Simulation summary

Compound  Case  Functional  Remark  Binding energy (positive if bound) relative to 2 separate atoms of interstitial H 7.0 Å into the 4H-SiC (Fermi level at mid-gap of 4H-SiC) [eV]
Si vacancy with added 2 H near the interface of SiO2 on the polar faces of 4H-SiC  0.7 Å from the SiO<sub>2</sub>/4H-SiC(0001) Si-face interface (interface 1), on the 4H-SiC side  HSE06  one site in one model; the defect moves or rebonds away from this site; includes a wider rearrangement of the stack; not checked against measurements  6.59